Simulation summary

## Bi₂SrO₄ (C2/m), at 3 GPa
r2SCAN+rVV10 results
theoretical direct band gap: 2.992 eV